Simulation summary

Ba2SnP2 (P21/c) was studied in r2SCAN+rVV10, where its distance to the next valence band equals 0.08 eV.

Within DFT-r2SCAN, Cs₃RbTl₂F₆ (C2/m, no. 12) is found to have a distance to the next valence band of 0.00 eV.

C₄H₄O₄N₂ (P2₁/c, no. 14) was studied in r2SCAN+rVV10, where its distance to the next valence band equals 0.00 eV.

Ca₃H₅Cl (Cmcm, no. 63) was studied in DFT-r2SCAN, where its distance to the next valence band equals 1.11 eV.

Within DFT-r2SCAN, RbTlBe₂F₆ (Imma, no. 74) is found to have a distance to the next valence band of 0.54 eV.

Within r2SCAN+rVV10, Au2In2SeS3 (C2) is found to have a distance to the next valence band of 0.16 eV.

SrSiF₆ (strontium silicofluoride) (Fm-3m, no. 225) was studied in DFT-r2SCAN, where its distance to the next valence band equals 0.00 eV.

WMo₂Se₄S₂ (P3m1, no. 156) was studied in r2SCAN+rVV10, where its distance to the next valence band equals 0.09 eV.

CdIn₄I₆ (P4/mnc, no. 128) was studied in r2SCAN+rVV10, where its distance to the next valence band equals 0.11 eV.

C15H12AgF3N4O3S (P-1) was studied in r2SCAN+rVV10, where its distance to the next valence band equals 0.00 eV.

MgCdS₂ (Pna2₁, no. 33) was studied in DFT-r2SCAN, where its distance to the next valence band equals 0.00 eV.

Within r2SCAN+rVV10, MgH₁₀As₄O₁₆ (P-1, no. 2) is found to have a distance to the next valence band of 0.08 eV.

AgSc₅Se₈ (F-43m, no. 216) was studied in r2SCAN+rVV10, where its distance to the next valence band equals 0.00 eV.

Within r2SCAN+rVV10, SrSn₃I₈ (R-3m, no. 166) is found to have a distance to the next valence band of 0.01 eV.

Within DFT-r2SCAN, RuS₂ (ruthenium(IV) sulfide) (Pnnm, no. 58) is found to have a distance to the next valence band of 0.00 eV.

Within r2SCAN+rVV10, (AsCl3)3(Cl2) (Cm) is found to have a distance to the next valence band of 0.20 eV.

C₁₃H₁₄O₆ (P-1, no. 2) was studied in r2SCAN+rVV10, where its distance to the next valence band equals 0.02 eV.

Within r2SCAN+rVV10, C12H8B2Br2O2 (P21/c) is found to have a distance to the next valence band of 0.00 eV.

Li₁₀N₃At (P-6m2, no. 187) was studied in DFT-r2SCAN, where its distance to the next valence band equals 0.19 eV.

LiPb₂InBr₆ (R3, no. 146) was studied in r2SCAN+rVV10, where its distance to the next valence band equals 0.79 eV.

Within DFT-r2SCAN, LaAlV2O8 (P-3m1) is found to have a distance to the next valence band of 0.34 eV.

NaCuZrSe₃ (Pnma, no. 62) was studied in DFT-r2SCAN, where its distance to the next valence band equals 0.00 eV.

Na₃Mg₂SbSe₆ (C2/m, no. 12) was studied in DFT-r2SCAN, where its distance to the next valence band equals 0.00 eV.

C₁₆H₂₆B₂N₂O₈ (P1, no. 1) was studied in r2SCAN+rVV10, where its distance to the next valence band equals 0.04 eV.

Within r2SCAN+rVV10, CsLiCeTe₃ (P2₁/m, no. 11) is found to have a distance to the next valence band of 0.02 eV.

yttrium zirconate pyrochlore was studied in DFT-r2SCAN, where its distance to the next valence band equals 0.00 eV.

Within r2SCAN+rVV10, BiTeCl (bismuth tellurium chloride) (P3m1, no. 156) is found to have a distance to the next valence band of 0.38 eV.

CsAcZnO₃ (P2₁/m, no. 11) was studied in DFT-r2SCAN, where its distance to the next valence band equals 0.00 eV.

C13H13FO4 (P21) was studied in r2SCAN+rVV10, where its distance to the next valence band equals 0.00 eV.

Li₄BiRhO₆ (C2, no. 5) was studied in DFT-r2SCAN, where its distance to the next valence band equals 0.03 eV.

TeSe₂ (C2, no. 5) was studied in r2SCAN+rVV10, where its distance to the next valence band equals 0.03 eV.

K₂Ba₂US₆ (C2/m, no. 12) was studied in r2SCAN+rVV10, where its distance to the next valence band equals 0.24 eV.